According to rev-vdW-DF2, the reaction CH3C(O)O* → CH2C(O)O* + H* on Ir(100) (remark: this method missed its lab check) has a reaction barrier measured from the adsorbed reactant of 0.90 eV. According to optB88-vdW//rev-vdW-DF2, the surface step AlH3(N(CH3)3)* → N(CH3)3* + AlH3* on Br-precovered Mo(110) (5.3 Br per nm²) (supercell area of 1.12 nm²) (remark: the same calculation in rev-vdW-DF2 missed its lab check on clean surfaces' barriers; the layer rearranges into a higher form than its reference, and a lower one may exist; it may split as it lands; only an estimate, as no saddle converged) has a reaction barrier measured from the adsorbed reactant of 1.78 eV. At the optB88-vdW//rev-vdW-DF2 level, the reaction Ru(C2H5)Cp(CO)2* → Ru(cyclo[CCHCHCHCH])(C2H5)(CO)2* + H* on Ru(10-15) precovered with 4.1 C2H5 per nm² (supercell area of 1.69 nm²) (remark: the same calculation in rev-vdW-DF2 missed its lab check on clean surfaces' barriers; the barrier may be far too high, as the path may not begin at the reactant's lowest pose) shows a reaction barrier measured from the adsorbed reactant of 0.74 eV. At the optB88-vdW//rev-vdW-DF2 level, the reaction Rh(acac)(cod)* → Rh(CH3C(O)CHC(CH2)O)(cod)* + H* on Rh(211) precovered with 11.2 H per nm² (1.78 nm² cell, acac: acetylacetonate, cod: 1,5-cyclooctadiene) (remark: the same calculation in rev-vdW-DF2 missed its lab check on clean surfaces' barriers) shows a reaction barrier measured from the adsorbed reactant of 0.42 eV.